Simulation summary

We ran r²SCAN shifted to the HSE06 gap on OsSbTe (P21/c) and found that its theoretical onset–gap separation (E<sub>onset</sub> − E<sub>gap</sub>) is 0.33 eV, its direct absorption edge (α = 10 μm⁻¹) is 1.96 eV, its α at 589 nm (direct transitions only) is 14 per μm and its theoretical maximum power conversion efficiency of a 0.5 μm thick solar cell from direct absorption is 21.1 %.
When rhombohedral K<sub>3</sub>TaPo<sub>3</sub>Se (R3m, #160) is calculated with r²SCAN+rVV10 shifted to the HSE06 gap, the theoretical onset–gap separation (E<sub>onset</sub> − E<sub>gap</sub>) is 0.03 eV, the direct absorption edge (α = 10 μm⁻¹) is 2.16 eV, the α at 589 nm (direct transitions only) is 7.9 per μm and the theoretical maximum power conversion efficiency of a 0.5 μm thick solar cell from direct absorption is 28.8 %.
When orthorhombic Ag<sub>2</sub>CdF<sub>4</sub> (Cmmm, #65) is calculated with r²SCAN shifted to the HSE06 gap, the theoretical onset–gap separation (E<sub>onset</sub> − E<sub>gap</sub>) is 1.30 eV, the direct absorption edge (α = 10 μm⁻¹) is 4.36 eV, the α at 589 nm (direct transitions only) is 0.00 per μm and the theoretical maximum power conversion efficiency of a 0.5 μm thick solar cell from direct absorption is 1.2 %.
When monoclinic TeCl (C2/m, #12) is calculated with r²SCAN+rVV10 shifted to the HSE06 gap, the theoretical onset–gap separation (E<sub>onset</sub> − E<sub>gap</sub>) is 0.54 eV, the direct absorption edge (α = 10 μm⁻¹) is 2.60 eV, the α at 589 nm (direct transitions only) is 1.3 per μm and the theoretical maximum power conversion efficiency of a 0.5 μm thick solar cell from direct absorption is 18.5 %.
When RbTaSiS5 (P-1) is calculated with r²SCAN+rVV10 shifted to the HSE06 gap, the theoretical onset–gap separation (E<sub>onset</sub> − E<sub>gap</sub>) is 0.01 eV, the direct absorption edge (α = 10 μm⁻¹) is 1.82 eV, the α at 589 nm (direct transitions only) is 14 per μm and the theoretical maximum power conversion efficiency of a 0.5 μm thick solar cell from direct absorption is 30.5 %.
We ran r²SCAN shifted to the HSE06 gap with spin–orbit coupling on tetragonal Cs<sub>2</sub>PuO<sub>5</sub> (P4/mmm, #123) and found that its theoretical onset–gap separation (E<sub>onset</sub> − E<sub>gap</sub>) is 0.09 eV, its direct absorption edge (α = 10 μm⁻¹) is 3.42 eV, its α at 589 nm (direct transitions only) is 4.0 per μm and its theoretical maximum power conversion efficiency of a 0.5 μm thick solar cell from direct absorption is 18.2 %.
When monoclinic Fe<sub>5</sub>O<sub>2</sub>F<sub>8</sub> (P2<sub>1</sub>, #4) is calculated with r²SCAN+U shifted to the HSE06 gap, the theoretical onset–gap separation (E<sub>onset</sub> − E<sub>gap</sub>) is 0.25 eV, the direct absorption edge (α = 10 μm⁻¹) is 2.89 eV, the α at 589 nm (direct transitions only) is 0.47 per μm and the theoretical maximum power conversion efficiency of a 0.5 μm thick solar cell from direct absorption is 12.8 %.
We ran r²SCAN+U shifted to the HSE06 gap on monoclinic CeMnO(AsO<sub>4</sub>) (C2/c, #15) and found that its theoretical onset–gap separation (E<sub>onset</sub> − E<sub>gap</sub>) is 2.78 eV, its direct absorption edge (α = 10 μm⁻¹) is 6.12 eV, its α at 589 nm (direct transitions only) is 0.00 per μm and its theoretical maximum power conversion efficiency of a 0.5 μm thick solar cell from direct absorption is 0.1 %.
We ran r²SCAN+rVV10 shifted to the HSE06 gap on rhombohedral K<sub>3</sub>Ag<sub>3</sub>P<sub>2</sub> (R-3m, #166) and found that its theoretical onset–gap separation (E<sub>onset</sub> − E<sub>gap</sub>) is 0.02 eV, its direct absorption edge (α = 10 μm⁻¹) is 2.25 eV, its α at 589 nm (direct transitions only) is 6.9 per μm and its theoretical maximum power conversion efficiency of a 0.5 μm thick solar cell from direct absorption is 27.8 %.
We ran r²SCAN+rVV10 shifted to the HSE06 gap on tetragonal Cs<sub>2</sub>GeCl<sub>4</sub> (I4/mmm, #139) and found that its theoretical onset–gap separation (E<sub>onset</sub> − E<sub>gap</sub>) is 0.00 eV, its direct absorption edge (α = 10 μm⁻¹) is 2.24 eV, its α at 589 nm (direct transitions only) is 0.00 per μm and its theoretical maximum power conversion efficiency of a 0.5 μm thick solar cell from direct absorption is 19.9 %.
We ran r²SCAN+U shifted to the HSE06 gap on rhombohedral Rb<sub>2</sub>Nb<sub>6</sub>VCl<sub>18</sub> (R-3, #148) and found that its theoretical onset–gap separation (E<sub>onset</sub> − E<sub>gap</sub>) is 0.01 eV, its direct absorption edge (α = 10 μm⁻¹) is 1.61 eV, its α at 589 nm (direct transitions only) is 2.6 per μm and its theoretical maximum power conversion efficiency of a 0.5 μm thick solar cell from direct absorption is 23.5 %.
When monoclinic Li<sub>3</sub>Ce<sub>2</sub>ScSe<sub>6</sub> (C2/m, #12) is calculated with r²SCAN shifted to the HSE06 gap, the theoretical onset–gap separation (E<sub>onset</sub> − E<sub>gap</sub>) is 0.57 eV, the direct absorption edge (α = 10 μm⁻¹) is 4.85 eV, the α at 589 nm (direct transitions only) is 0.00 per μm and the theoretical maximum power conversion efficiency of a 0.5 μm thick solar cell from direct absorption is 3.2 %.